Computed values

With DFT (r2SCAN), we obtain for tetragonal Al4MgSc5 (No. 123) a σ_abs/V for a small spherical nanoparticle in water at λ = 400–700 nm of 16 μm²/μm³ and a σ_abs/V for a small spherical nanoparticle in water at λ = 700–1350 nm of 3.6 μm²/μm³.
With DFT (r2SCAN), we obtain for scheelite-type NaTcO4 (I41/a) an elastic constant C11 of 55.4 GPa, an elastic constant C12 of 14.8 GPa, an elastic constant C13 of 24.2 GPa, an elastic constant C33 of 53.4 GPa, an elastic constant C44 of 16.1 GPa and an elastic constant C66 of 14.6 GPa.